{"compound": "ZrOsP", "space_group": "P-62m", "system": "compare: mixture", "method": "LDA against the same mixture", "formation energy with respect to competing phases (LDA) [meV per atom]": -22}
{"compound": "RhPdAs", "space_group": "Pnma", "system": "compare: mixture", "method": "LDA against the same mixture", "formation energy with respect to competing phases (LDA) [meV per atom]": -38}
{"compound": "CsRb₂HfF₇", "space_group": "P4/mbm", "system": "compare: mixture", "method": "LDA against the same mixture", "formation energy with respect to competing phases (LDA) [meV per atom]": 25}
{"compound": "Li7Rh", "space_group": "Pmna", "system": "compare: mixture", "method": "LDA against the same mixture", "formation energy with respect to competing phases (LDA) [meV per atom]": 26}
{"compound": "Ti2MoSi6", "space_group": "C222", "system": "compare: mixture", "method": "LDA against the same mixture", "formation energy with respect to competing phases (LDA) [meV per atom]": 0.0}
{"compound": "Mg₂Cu₂ZnSi", "space_group": "Cmcm", "system": "compare: mixture", "method": "LDA against the same mixture", "formation energy with respect to competing phases (LDA) [meV per atom]": 6}
{"compound": "ThPtGe", "space_group": "P6₃mc", "system": "compare: mixture", "method": "LDA against the same mixture", "formation energy with respect to competing phases (LDA) [meV per atom]": -74}
{"compound": "KNa₂Sb", "space_group": "Fm3̄m", "system": "compare: mixture", "method": "LDA against the same mixture", "formation energy with respect to competing phases (LDA) [meV per atom]": -16}
{"compound": "Pb₂Th₃O₈", "space_group": "I4/mmm", "system": "compare: mixture", "method": "LDA against the same mixture", "formation energy with respect to competing phases (LDA) [meV per atom]": 22}
{"compound": "ordered PtSn₀.₅Si₀.₅", "space_group": "Pmn2₁", "system": "compare: mixture", "method": "LDA against the same mixture", "formation energy with respect to competing phases (LDA) [meV per atom]": 44}
{"compound": "Sc4Rh7Ge6", "space_group": "Im-3m", "system": "compare: mixture", "method": "LDA against the same mixture", "formation energy with respect to competing phases (LDA) [meV per atom]": -61}
{"compound": "Cs₃InH₆", "space_group": "C2/m", "system": "compare: mixture", "method": "LDA against the same mixture", "formation energy with respect to competing phases (LDA) [meV per atom]": 2}